Calculations on the point defect In_Zn in PdAu₂Cu₂Zn₂ [No. 12] (1 in 8) with DFT-r2SCAN yield a density of states within about 0.4 eV of the Fermi energy of 0.287 states/eV per atom.
With DFT-PBEsol, we obtain for the point defect Ag_Mg (site 1 of 4) in Mg₉In₂Sn [No. 123] (1 in 36) a density of states within about 0.4 eV of the Fermi energy of 0.394 states/eV per atom.
Calculations on the point defect V_Ti⁰ in MgTi₂C [No. 194] (32-atom cell) with DFT-PBEsol yield a density of states within about 0.4 eV of the Fermi energy of 0.774 states/eV per atom.
Calculations on a neutral Cu-on-Zn antisite (4-fold site) in Ca2Cu4Zn3Al [P-4m2] (30-atom cell) with optPBE-vdW yield a density of states within about 0.4 eV of the Fermi energy of 0.442 states/eV per atom.
With DFT-r2SCAN, we obtain for the point defect In_Mg (next to 2 Ag, 6 Au and 6 Mg) in Mg₃Au₂Ag₂ [No. 12] (1 in 12) a density of states within about 0.4 eV of the Fermi energy of 0.264 states/eV per atom.
With DFT-PBEsol, we obtain for RuGa [No. 123] (under -1.5% of biaxial strain in the (001) plane) a density of states within about 0.4 eV of the Fermi energy of 0.813 states/eV per atom.
With DFT-PBEsol, we obtain for MnNi₃Se₄ [No. 215] a density of states within about 0.4 eV of the Fermi energy of 0.661 states/eV per atom.
Calculations on FrAlGe [No. 129] with DFT-PBEsol (remark: doubtful) yield a density of states within about 0.4 eV of the Fermi energy of 0.169 states/eV per atom.